formula, theory, valence offset (film less substrate) [eV], conduction offset (film less substrate) [eV]
tetragonal K2PdCl4(111) on top of orthorhombic ScAlN2(010) [wurtzite (10-10)], r²SCAN+rVV10 with HSE06 band edges, -1.86, -3.03